Computed values

[RPBE] Cd grain-boundary diffusion in fcc Cu along the Σ5 (210)[001] symmetric tilt boundary (remark: the same calculation in r2SCAN missed its lab check): Q = E_f + Em along [001] (E_f = 0 if no defect must form) = 1.18 eV, Q = E_f + Em along [1-20] (E_f = 0 if no defect must form) = 1.18 eV